## BaIr$_{2}$Ga$_{3}$ in Cmcm, no. 63, In dopant on a Ga site (6-fold site), 1 in 12
MS-B86bl results
remark: doubtful: it includes the strain energy of another functional's geometry
substitutional energy: 0.8 eV

## Zr$_{3}$GaN in Cmcm, no. 63, C dopant on a N site, 1 in 6
LDA results
remark: doubtful: it includes the strain energy of another functional's geometry
substitutional energy: 2.8 eV

## SnGeTe2 in C2, Tl substituting for Sn (site 2 of 3), 1 in 9
LDA results
remark: doubtful
substitutional energy: -0.2 eV

## CdHg$_{5}$S$_{2}$Te$_{4}$ in P3m1, no. 156, Sb dopant on a Te site (site 3 of 4), 1 in 12
MACE-MPA-0 (machine-learned potential) results
substitutional energy: 0.9 eV

## Zr$_{2}$Pd$_{9}$Al in P4/mmm, no. 123, Hf dopant on a Zr site, 1 in 4
PET-OMAD-S (machine-learned potential) results
substitutional energy: -0.1 eV

## A15 Nb$_{3}$Ir, Re dopant on a Nb site, 1 in 24
HSE06 results
substitutional energy: 0.6 eV

## orthorhombic potassium niobate, Cd dopant on a K site, 1 in 6
AM05 results
remark: doubtful: it includes the strain energy of another functional's geometry
substitutional energy: 3.2 eV

## chalcopyrite CuBS$_{2}$, Ga dopant on a B site, 1 in 10
r²SCAN+D3(BJ) results
substitutional energy: -0.5 eV

## ordered W$_{0.75}$Mo$_{0.25}$S$_{1.25}$Te$_{0.75}$ in P3m1, no. 156, Sb dopant on a W site (site 1 of 3), 1 in 9
LDA results
remark: doubtful: it includes the strain energy of another functional's geometry
substitutional energy: 4.2 eV

## TiCo$_{6}$P$_{4}$ in P-6m2, no. 187, S dopant on a P site (6-fold site), 1 in 12
PBEsol results
substitutional energy: 0.8 eV

## Sc5Ge3 in P63/mcm, Au substituting for Sc (8-fold site), 1 in 20
HSE06 results
substitutional energy: 1.5 eV

## SbSI in C2/m, As substituting for S, 1 in 12
optB86b-vdW results
remark: doubtful: it includes the strain energy of another functional's geometry
substitutional energy: 1.6 eV

## NiCuGa$_{4}$ in Fmmm, no. 69, Zn dopant on a Ni site, 1 in 4
MACE-MPA-0 (machine-learned potential) results
substitutional energy: 1.3 eV

## RhSn2 in I4/mcm, Ag substituting for Rh, 1 in 8
PET-MAD-S 1.6 (machine-learned potential) results
substitutional energy: 1.5 eV

## IrSn in P-3m1, no. 164, Be dopant on a Sn site, 1 in 18
HSE06 results
substitutional energy: 1.2 eV

## Zr$_{5}$Si$_{4}$ in P6$_{3}$/mcm, no. 193, In dopant on a Si site (13-fold site), 1 in 16
r²SCAN+SOC results
remark: doubtful: it includes the strain energy of another functional's geometry
substitutional energy: 1.2 eV

## Ba2Ag3Al4Sn in C222, In substituting for Al (site 3 of 3), 1 in 12
LDA results
remark: doubtful: it includes the strain energy of another functional's geometry
substitutional energy: -0.1 eV

## KLa2TaO6 in R3, Ba substituting for K, 1 in 4
PET-OMat-S (machine-learned potential) results
substitutional energy: -1.6 eV

## ordered Mg$_{0.25}$Zn$_{0.75}$Te in Amm2, no. 38, Cu dopant on a Zn site (site 2 of 2), 1 in 12
PET-OMat-S (machine-learned potential) results
substitutional energy: 0.9 eV

## strontium stannate in Imma, no. 74, Ir dopant on a Sr site, 1 in 8
r2SCAN results
substitutional energy: 10.5 eV

## SrMgPdZn in R3m, no. 160, Ca dopant on a Sr site, 1 in 13
PBEsol results
substitutional energy: 0.1 eV

## 3R-ScCuO$_{2}$, Si dopant on an O site, 1 in 14
MACE-MPA-0 (machine-learned potential) results
substitutional energy: 6.2 eV

## AgIn$_{3}$P$_{2}$Te$_{2}$ in P-4m2, no. 115, Ge dopant on a P site, 1 in 8
r²SCAN+SOC results
remark: doubtful: it includes the strain energy of another functional's geometry
substitutional energy: 1.0 eV

## monoclinic gallium(III) selenide, Ti dopant on a Ga site (site 2 of 2), 1 in 12
PET-OMat-S+D3(BJ) (machine-learned potential) results
substitutional energy: -0.3 eV

## Ba$_{3}$Ga$_{3}$Si$_{2}$NbO$_{14}$ in P321, no. 150, Ge dopant on a Si site, 1 in 4
PET-OMat-S+D3(BJ) (machine-learned potential) results
substitutional energy: 3.5 eV

## Zr$_{2}$TiGa$_{2}$ in C2/m, no. 12, Mo dopant on a Ti site, 1 in 7
r2SCAN results
substitutional energy: 0.5 eV

## ordered BeS$_{0.5}$Se$_{0.5}$ in P-4m2, no. 115, P dopant on a S site, 1 in 16
PET-OMat-S (machine-learned potential) results
substitutional energy: 2.0 eV

## Ni$_{3}$Ga$_{7}$ in Im-3m, no. 229, Pd dopant on a Ni site, 1 in 12
r²SCAN+rVV10 results
substitutional energy: -0.3 eV

## Hf3Te2 in I4/mmm, Sn substituting for Hf (10-fold site), 1 in 15
r2SCAN results
remark: doubtful: it includes the strain energy of another functional's geometry
substitutional energy: 1.2 eV

## Ba$_{3}$ScPb$_{2}$O$_{9}$ in P-3m1, no. 164, Sb dopant on a Pb site, 1 in 4
r2SCAN results
remark: doubtful
substitutional energy: -4.4 eV

## Mg$_{3}$YCu$_{8}$ in Cm, no. 8, Mn dopant on a Cu site (site 1 of 4), 1 in 24
HSE06 results
remark: doubtful: it includes the strain energy of another functional's geometry
substitutional energy: 0.6 eV

## Bi2O2Te in I4/mmm, Cl substituting for Te, 1 in 5
PBEsol results
substitutional energy: -1.0 eV